Calculated properties

With r2SCAN+rVV10, we obtain for CdMnSe2 [Cm] a maximum site-projected spin moment of 4.303 μB.

With PBE+D3(BJ), we obtain for Hf4Se3S5 [Cm] a unit cell dimension a of 12.63 Å, a lattice parameter b of 7.295 Å, a c-axis length of 5.924 Å, a mass density of 6.762 g/cc, an average distance from each atom to its closest neighbor of 2.570 Å and a lattice parameter β (conventional cell) of 90.64 degrees.

With DFT (PBEsol), we obtain for the (001) facet of SrPtIn2 [Cmcm] (film thickness 16.0 Å) (remark: doubtful: it includes the strain energy of another functional's geometry) an E_surf of 1.10 J m-2.

With SevenNet-0 (machine-learned potential), we obtain for the neutral V_Te defect in CuBiOTe [P4/nmm] (32-atom supercell, referenced to the pure elements) a formation energy of 2.20 eV.

With DFT (PBEsol), we obtain for Pb3SeTe2 [I4/mmm] an E_form of -0.40 eV/atom.

Calculations on the (110) facet of RhNiAl2 [P4/mmm] (film thickness 4.1 Å) with DFT (PBEsol) yield a N(E) within ~0.2 eV of E_F of 0.543 states/eV per atom.

Calculations on the (100) facet of Ga6P3Sb2As [C2] (film thickness 12.3 Å) with r2SCAN meta-GGA yield an E_surf of 0.62 J m-2.

Calculations on AlNi [R-3m] with DFT (PBE) yield a c-axis resistivity–mean free path product of 7.273 10⁻¹⁶ Ω m².

Calculations on the neutral V_Si defect in Si (32-atom supercell) with PBE+D2 (remark: doubtful: the moment doesn't fit the electron count, so bands are partly filled on this k-mesh) yield a M_tot per cell of 0.640 μB and a maximum site-projected spin moment of 0.041 μB.

With PBE0@PBE, we obtain for the (111) facet of C [Fd-3m] (H-passivated thin film, t = 22.7 Å) a calculated band gap of 3.83 eV. In the lab, bulk C (diamond, Fd-3m) shows a band gap of 5.4 eV (298 K).

Calculations on InGa2Al3As2P4 [Cm] with PET-OMat-S (machine-learned potential) yield a volume per atom of 22.6 A^3/atom.

Calculations on the (100) facet of D022 TiAl3 (film thickness 3.8 Å) with r2SCAN meta-GGA yield an E_vac − E_F of 4.34 eV.

With PET-OMat-S (machine-learned potential), we obtain for the (010) facet of AgBiO2 [C2/m] (film thickness 8.8 Å) an E_surf of 0.31 J m-2.

Calculations on the (11-20) facet of MnTe [P63/mmc] (film thickness 6.3 Å) with DFT (PBE) (remark: not the ground state) yield an E_vac − E_F of 4.49 eV. As measured, MnTe (P63/mmc) has a work function of 5.14 eV (film, UPS).

With DFT (PBEsol), we obtain for the Pt_Ni defect in Co3NiSi4 [R3] (site fraction 1/4) a unit cell dimension a of 6.249 Å, a c-axis length of 7.708 Å, a mean dopant-site bond length (CN = 13) of 2.593 Å and an atomic volume change ΔΩ/Ω_0 of 1.918 %.

With DFT (PBE), we obtain for the neutral Fe_Pd defect in Fe2Pt3PdNi2 [Cmmm] (32-atom supercell) a N(E) within ~0.4 eV of E_F of 0.884 states/eV per atom, a spin polarization around the Fermi energy of -47.81 %, a M_tot per cell of 40.01 μB and a maximum site-projected spin moment of 3.217 μB.

With DFT-LDA, we obtain for a sheet of SrCaCd2Br8 an IP of 7.60 eV.

Calculations on the (010) facet of HgP4 [P21/c] (film thickness 15.6 Å) with DFT (PBEsol) yield an electron affinity (EA) of 4.52 eV.

With HSE06@PBE, we obtain for the (11-20) facet of MgZnSSe [P3m1] (film thickness 8.1 Å) a calculated band gap of 3.56 eV.

With r2SCAN meta-GGA, we obtain for Sn4Se7S [P1] a direction-averaged hole mass m_h (harmonic mean) of 0.521 m_0 and an alloy formation enthalpy from the I-42d parent compounds SnS2 and SnSe2 of 1.212 meV per atom.

With DFT (PBEsol), we obtain for AgAl3 [C2/m] a N(E) within ~0.2 eV of E_F of 0.324 states/eV per atom.

With WC, we obtain for Hf3Ta2C5 [Immm] a N(E) within ~0.4 eV of E_F of 0.248 states/eV per atom.

With r2SCAN+D3(BJ), we obtain for a sheet of TiSn2S6 [C2/m] (2 layers) a direction-averaged hole mass m_h (harmonic mean) of 0.337 m_0.

With PBE+D3(BJ), we obtain for the (11-20) facet of ordered Sn0.25Si0.25Ge0.5 [R3m] (H-passivated thin film, t = 4.1 Å) an electron affinity (EA) of 2.88 eV.

With PBE+D3(BJ), we obtain for an ultrathin sheet of NbSnS2Se2 [P2/m] (N = 2 layers) (remark: doubtful: the cells may differ in a second way, such as a distortion that only some of them made, so their differences needn't come from the stated change) a N(E) within ~0.2 eV of E_F of 0.417 states/eV per atom.

With DFT (PBEsol), we obtain for Zr2IrAuSn2 [R3m] an E_form of -0.78 eV/atom.

Calculations on Mg6AlB3S12 [Pm] with PET-MAD-S 1.6 (machine-learned potential) yield a v_t (polycrystal) of 3.484 km/s and a θ_D from elastic constants of 433.7 K.

With DFT (PBEsol), we obtain for the neutral V_S defect in Rb4GeS4 [P-43m] (36-atom supercell) a mean outward displacement of first-shell atoms from the defect site of -0.092 Å and a maximum change in position of a host atom of 0.289 Å.

With DFT-LDA, we obtain for the Pb_Al defect in ordered In0.5Al0.5N [R3m] (site fraction 1/7) (remark: doubtful) a M_tot per cell of 0.926 μB.

With DFT-LDA, we obtain for Zn substituting for B in LiBO2 [I-42d] (25% Zn) a M_tot per cell of 1 μB and a maximum site-projected spin moment of 0.103 μB.

With r2SCAN+D3(BJ)-ATM, we obtain for the N_C defect (site 1 of 2) in Si3CGe2 [Cm] (site fraction 1/6) (remark: doubtful: it includes the strain energy of another functional's geometry) a substitutional energy of -1.14 eV.

With DFT (PBE), we obtain for the (100) facet of Ti3CN2 [P21/m] (film thickness 5.2 Å) a N(E) within ~0.2 eV of E_F of 0.572 states/eV per atom.